Computed values

mTASK run on CaAl2S4 (P-42m) finished: electron effective mass = 0.50 m_e
GLLB-SC run on SrCa2PbTe2Se2 (P2/m) (remark: doubtful) finished: electron effective mass = 0.35 m_e
DFT (r2SCAN) run on Ga2AlP2N (I-4m2) finished: electron effective mass = 0.20 m_e
DFT (PBEsol) run on MgAgBr3 (R-3) finished: electron effective mass = 0.29 m_e
DFT (r2SCAN) run on CaIn2Se4 (Fd-3m) finished: electron effective mass = 0.17 m_e
DFT (r2SCAN) run on LuScO2BrCl (Pmm2) (remark: doubtful) finished: electron effective mass = 2.48 m_e
DFT (PBEsol) run on BaSrGa4O8 (P-31m) finished: electron effective mass = 0.34 m_e
DFT (PBEsol) run on rock-salt SrO (Fm-3m), at 12 GPa finished: electron effective mass = 0.47 m_e; vs lab value: SrO (Fm-3m) at ambient pressure: electron mass = 0.77 m_e (polaron, Hall mobility)
DFT (PBEsol) run on Ag2Zn2AlGaSe6 (P1) (remark: doubtful: the gap is so narrow that the bands may be inverted) finished: electron effective mass = 0.07 m_e
optB86b-vdW run on Mg2TaN3 (C2/c) finished: electron effective mass = 0.60 m_e
BEEF-vdW run on SnPbMg2SeTe3 (Pm) finished: electron effective mass = 0.24 m_e
DFT (r2SCAN) run on SrZrP2O8 (P-3) finished: electron effective mass = 0.85 m_e
DFT (r2SCAN) run on ZnCd2O3 (Cmc2_1) finished: electron effective mass = 0.08 m_e
hybrid DFT (HSE06) run on Li2ZnSnTe4 (I-42m) (remark: doubtful) finished: electron effective mass = 0.24 m_e
DFT (r2SCAN) run on YBiO4 (C2/c) finished: electron effective mass = 0.36 m_e
DFT (r2SCAN) run on Rb2Li2CaZnSe4 (C222) finished: electron effective mass = 0.32 m_e
DFT (PBEsol) run on Al4PAs3 (R3m) finished: electron effective mass = 0.32 m_e
N12 run on CaZrGe2O7 (C2) finished: electron effective mass = 0.57 m_e
hybrid DFT (HSE06) run on Ag3NbS3Se (R3m) finished: electron effective mass = 1.24 m_e
DFT (r2SCAN) run on ZrSn2C3 (Imm2) finished: electron effective mass = 0.33 m_e
DFT (r2SCAN) run on SnGeTiO6 (P312) finished: electron effective mass = 0.96 m_e
DFT (PBEsol) run on Ti4Pt4Ge3Si (Pmm2) (remark: doubtful) finished: electron effective mass = 0.55 m_e
HSE06+D3(BJ) run on Po3TeCl4 (Cm) finished: electron effective mass = 0.26 m_e
MS0 run on CsRb2Au3Sb2 (R-3m) (remark: doubtful) finished: electron effective mass = 0.37 m_e
DFT-LDA run on KHI2 (I4/mcm) finished: electron effective mass = 0.83 m_e
TASK run on YScIn2N4 (P4mm) finished: electron effective mass = 0.38 m_e
DFT (r2SCAN) run on ScNbO4 (C2/m) finished: electron effective mass = 1.03 m_e
r²SCAN+D3(BJ) run on SrMg2Se3 (Immm) finished: electron effective mass = 0.20 m_e
DFT (r2SCAN) run on CaAl2O4 (Cmcm) finished: electron effective mass = 0.40 m_e
GLLB-SC run on Ba2CdSe2F2 (P-4m2) finished: electron effective mass = 0.36 m_e
DFT (r2SCAN) run on Zn5OSe4 (I-4m2) finished: electron effective mass = 0.13 m_e
DFT-LDA run on CsRb2KS2 (P-4m2) finished: electron effective mass = 0.33 m_e